First-principles data

C14 Laves phase Zn2Mg (face: (0 0 1)) was studied in a learned potential, on slabs that it relaxed and DFT didn't, where its Wulff-averaged surface energy from slabs optimized by a machine learning interatomic potential without DFT relaxation equals 1.01 J/m^2, its percentage area of the dominant form in the equilibrium habit, from slabs optimised with a machine-learned interatomic potential and not DFT equals 28 %, its flatness of the equilibrium crystal shape from slabs relaxed with a machine-learning potential rather than DFT equals 1, its Wulff shape elongation (MLIP-relaxed slabs, no DFT relaxation) equals 1.04, its Wulff particle sphericity Ψ (surface slabs relaxed by a machine-learning force field, not DFT) equals 0.97 and its proportion of the equilibrium habit covered by {001} faces, based on MLP-relaxed slabs without DFT re-relaxation equals 4 %.

Within a learned potential, on slabs that it relaxed and DFT didn't, tetragonal HfPb2O4 [P42/mbc] is found to have a Wulff-averaged surface energy from slabs optimized by a machine learning interatomic potential without DFT relaxation of 0.63 J/m^2, a percentage area of the dominant form in the equilibrium habit, from slabs optimised with a machine-learned interatomic potential and not DFT of 38 %, a flatness of the equilibrium crystal shape from slabs relaxed with a machine-learning potential rather than DFT of 1, a Wulff shape elongation (MLIP-relaxed slabs, no DFT relaxation) of 2.21 and a Wulff particle sphericity Ψ (surface slabs relaxed by a machine-learning force field, not DFT) of 0.87.

Within a learned potential, on slabs that it relaxed and DFT didn't, monoclinic BiSrO3 is found to have a Wulff-averaged surface energy from slabs optimized by a machine learning interatomic potential without DFT relaxation of 0.86 J/m^2, a percentage area of the dominant form in the equilibrium habit, from slabs optimised with a machine-learned interatomic potential and not DFT of 22 %, a flatness of the equilibrium crystal shape from slabs relaxed with a machine-learning potential rather than DFT of 1.04, a Wulff shape elongation (MLIP-relaxed slabs, no DFT relaxation) of 1.02 and a Wulff particle sphericity Ψ (surface slabs relaxed by a machine-learning force field, not DFT) of 0.95.

rhombohedral Ga13Cs3As10 [R-3] was studied in a learned potential, on slabs that it relaxed and DFT didn't, where its Wulff-averaged surface energy from slabs optimized by a machine learning interatomic potential without DFT relaxation equals 0.68 J/m^2, its percentage area of the dominant form in the equilibrium habit, from slabs optimised with a machine-learned interatomic potential and not DFT equals 20 %, its flatness of the equilibrium crystal shape from slabs relaxed with a machine-learning potential rather than DFT equals 1, its Wulff shape elongation (MLIP-relaxed slabs, no DFT relaxation) equals 1.02 and its Wulff particle sphericity Ψ (surface slabs relaxed by a machine-learning force field, not DFT) equals 0.97.